Computed values

| compound | symmetry | functional | result | measured |
|---|---|---|---|---|
| LiSc2Sn2 | P4/mbm | GGA-PBE | ρ_calc 4.86 g/cm^3; signed distance to the hull of all other phases (positive above) 95 meV/atom; cohesive energy per atom 3.74 eV/atom; density of states at the Fermi level 0.70 per eV per atom | - |
| FePSe3 | P-1 | r²SCAN+rVV10 | ρ_calc 4.84 g/cm^3; signed distance to the hull of all other phases (positive above) 2 meV/atom; cohesive energy per atom 3.57 eV/atom | - |
| ThBa2S6 | P42/nmc | r²SCAN+rVV10 | ρ_calc 4.80 g/cm^3; signed distance to the hull of all other phases (positive above) -3 meV/atom; cohesive energy per atom 5.21 eV/atom | - |
| PtZr | Pm-3m | r²SCAN | ρ_calc 12.74 g/cm^3; signed distance to the hull of all other phases (positive above) 231 meV/atom; cohesive energy per atom 6.66 eV/atom; density of states at the Fermi level 0.94 per eV per atom | - |
| CoSc3C4 | Immm | r²SCAN | ρ_calc 4.54 g/cm^3; signed distance to the hull of all other phases (positive above) -51 meV/atom; cohesive energy per atom 6.44 eV/atom; density of states at the Fermi level 0.26 per eV per atom | - |
| RhSrP | P63/mmc | r²SCAN+rVV10 | ρ_calc 5.78 g/cm^3; signed distance to the hull of all other phases (positive above) 119 meV/atom; cohesive energy per atom 4.80 eV/atom; density of states at the Fermi level 0.94 per eV per atom | - |
| Sc2TlF7 | C2/m | r²SCAN+rVV10 | ρ_calc 4.35 g/cm^3; signed distance to the hull of all other phases (positive above) 49 meV/atom; cohesive energy per atom 5.50 eV/atom | - |
| YCo2Ge2 | I4/mmm | r²SCAN | ρ_calc 7.54 g/cm^3 | - |
| MoNiF6 | R-3 | GGA-PBE | ρ_calc 4.08 g/cm^3; signed distance to the hull of all other phases (positive above) 49 meV/atom; cohesive energy per atom 4.42 eV/atom | - |
| Pd3Rb2F12 | P-4 | r²SCAN | ρ_calc 4.25 g/cm^3; signed distance to the hull of all other phases (positive above) 111 meV/atom; cohesive energy per atom 3.26 eV/atom; density of states at the Fermi level 0.25 per eV per atom | - |
| MnFeBO6C | P2/c | r²SCAN | ρ_calc 4.04 g/cm^3; signed distance to the hull of all other phases (positive above) 18 meV/atom; cohesive energy per atom 5.79 eV/atom | - |
| Ba2IrO4 | I4/mmm | HSE06+D3 | ρ_calc 8.53 g/cm^3 | - |
| TaBeB | P-62m | GGA-PBE | ρ_calc 10.74 g/cm^3; signed distance to the hull of all other phases (positive above) 279 meV/atom; cohesive energy per atom 6.44 eV/atom; density of states at the Fermi level 0.22 per eV per atom | - |
| BaAs2O6 | I4122 | r²SCAN | ρ_calc 5.27 g/cm^3; signed distance to the hull of all other phases (positive above) 107 meV/atom; cohesive energy per atom 4.57 eV/atom | - |
| CrVO4-type ferric phosphate | - | r²SCAN+rVV10 | ρ_calc 3.92 g/cm^3; cohesive energy per atom 5.46 eV/atom | density = 3.86 g/cm³ (ε, orthorhombic, CrVO4 type, 298 K, average of several determinations, X-ray crystal structure) |
| Bi2Ag3K3 | R-3m | r²SCAN+rVV10 | ρ_calc 5.75 g/cm^3; signed distance to the hull of all other phases (positive above) 6 meV/atom; cohesive energy per atom 2.48 eV/atom | - |
| Mn2CuF6 | C2/m | r²SCAN | ρ_calc 4.37 g/cm^3; signed distance to the hull of all other phases (positive above) 54 meV/atom; cohesive energy per atom 4.23 eV/atom | - |
| VCuF5 | C2/c | r²SCAN+U | ρ_calc 4.00 g/cm^3; signed distance to the hull of all other phases (positive above) 13 meV/atom | - |
| ThCl2F2 | P2/c | r²SCAN+rVV10 | ρ_calc 5.68 g/cm^3; signed distance to the hull of all other phases (positive above) 10 meV/atom; cohesive energy per atom 5.66 eV/atom | - |
| epsilon-InAu3 | - | r²SCAN | ρ_calc 15.92 g/cm^3; signed distance to the hull of all other phases (positive above) 1 meV/atom; cohesive energy per atom 3.31 eV/atom; density of states at the Fermi level 0.31 per eV per atom | - |
| Ga4ZnCo2Ge | C2/m | r²SCAN | ρ_calc 7.32 g/cm^3; cohesive energy per atom 3.39 eV/atom; density of states at the Fermi level 0.22 per eV per atom | - |
| HfLu2O5 | C2/c | r²SCAN | ρ_calc 9.32 g/cm^3; signed distance to the hull of all other phases (positive above) 58 meV/atom; cohesive energy per atom 7.45 eV/atom | - |
| MgAgAs-type PdErSb | - | r²SCAN+rVV10 | ρ_calc 9.59 g/cm^3; signed distance to the hull of all other phases (positive above) -152 meV/atom | - |
| V7O15 | C2/m | r²SCAN+U | ρ_calc 3.83 g/cm^3; signed distance to the hull of all other phases (positive above) 64 meV/atom; density of states at the Fermi level 0.13 per eV per atom | - |
| ScMn3B2 | P6/mmm | r²SCAN | ρ_calc 5.61 g/cm^3; signed distance to the hull of all other phases (positive above) 92 meV/atom; cohesive energy per atom 4.71 eV/atom; density of states at the Fermi level 0.47 per eV per atom | - |
| CaBr2 | C2/m | r²SCAN+rVV10 | ρ_calc 3.28 g/cm^3; cohesive energy per atom 4.00 eV/atom | CaBr2 (Pnnm): density = 3.38 g/cm³ (298 K), cohesive energy = 257.3 kcal/mol |
| Tl4GdSbTe2 | I4/mcm | r²SCAN | ρ_calc 8.81 g/cm^3; cohesive energy per atom 2.97 eV/atom; density of states at the Fermi level 0.04 per eV per atom | - |
| YZrSn | Pnma | r²SCAN | ρ_calc 6.27 g/cm^3; cohesive energy per atom 5.00 eV/atom; density of states at the Fermi level 0.66 per eV per atom | - |
| LiRb2AsO4 | Cmc21 | GGA-PBE | ρ_calc 3.72 g/cm^3; signed distance to the hull of all other phases (positive above) -28 meV/atom; cohesive energy per atom 4.09 eV/atom | - |
| Fe2As2O7 | P1 | r²SCAN | ρ_calc 3.75 g/cm^3; signed distance to the hull of all other phases (positive above) 73 meV/atom; cohesive energy per atom 4.57 eV/atom | - |
| Fe4ZrN5 | I-4m2 | r²SCAN | ρ_calc 5.42 g/cm^3; signed distance to the hull of all other phases (positive above) 111 meV/atom; cohesive energy per atom 5.25 eV/atom; density of states at the Fermi level 0.42 per eV per atom | - |
| RbKSiF6 | F-43m | r²SCAN | ρ_calc 3.16 g/cm^3; signed distance to the hull of all other phases (positive above) 5 meV/atom; cohesive energy per atom 4.70 eV/atom | - |